Calculated properties

* SnGe3Si6 (I-4m2), B at the Si position (next to 2 Ge and 2 Si), 1-in-30 replacement: r²SCAN lattice constant a 3.937 Å, lattice constant c 28.09 Å, mean distance from the doped site to its 4 nearest neighbours 2.118 Å, change in volume per atom -1.705 %
* SrAu3Si2 (strontium gold silicide) (P-1): r²SCAN lattice constant a 4.315 Å, lattice constant b 7.621 Å, lattice constant c 8.309 Å
* FePtPdNi5 (P4/mmm), Al substituting for Ni (next to 4 Fe and 8 Ni), 1 in 20: GGA-PBEsol lattice constant a 3.690 Å, lattice constant c 6.920 Å, mean distance from the doped site to its 12 nearest neighbours 2.522 Å, change in volume per atom 0.514 %
* magnesium selenate (Pnma), Ba at the Mg position, 1-in-8 replacement: HSE lattice constant a 9.114 Å, lattice constant b 7.088 Å, lattice constant c 5.122 Å, mean distance from the doped site to its 6 nearest neighbours 2.587 Å, change in volume per atom 9.283 %
* Ti3Ni2Si4 (C2/m): r²SCAN lattice constant a 9.273 Å, lattice constant b 3.837 Å, lattice constant c 7.346 Å, density 5.090 g/cm³, mean distance to the nearest neighbour 2.331 Å, β of the conventional cell 111.3 °
* MgZnSSe (Cm): r²SCAN lattice constant a 14.82 Å, lattice constant b 4.010 Å, lattice constant c 6.933 Å
* YTiPd6 intermetallic (Pmm2): r²SCAN lattice constant a 4.502 Å, lattice constant b 5.744 Å, lattice constant c 4.989 Å, density 9.979 g/cm³, mean distance to the nearest neighbour 2.759 Å, mean distance from Pd to its 12 nearest neighbours 2.836 Å
* In5GaAs5Sb (Cm), S at the As position (site 1 of 5), 1-in-15 replacement: r²SCAN lattice constant a 15.99 Å, lattice constant b 4.329 Å, lattice constant c 10.29 Å, mean distance from the doped site to its 4 nearest neighbours 2.636 Å, change in volume per atom 0.417 %
* Sc3ZnGa2 intermetallic (P4/mmm): r²SCAN lattice constant a 3.314 Å, lattice constant c 10.13 Å
* β-arsenic tritelluride, Ta at the As position, 1-in-14 replacement: r2SCAN+D3(BJ) lattice constant a 4.059 Å, mean distance from the doped site to its 6 nearest neighbours 2.794 Å, change in volume per atom 0.132 %
* In5NP3Sb (Cm): GGA-PBEsol lattice constant a 7.110 Å, lattice constant b 4.091 Å, lattice constant c 17.28 Å, density 5.356 g/cm³, mean distance to the nearest neighbour 2.453 Å, mean distance from P to its 4 nearest neighbours 2.531 Å
* Co4Pt3Ni intermetallic (Immm): GGA-PBEsol lattice constant a 3.603 Å, lattice constant b 3.727 Å, lattice constant c 14.69 Å, density 14.81 g/cm³, mean distance to the nearest neighbour 2.522 Å, shortest distance between two atoms 2.484 Å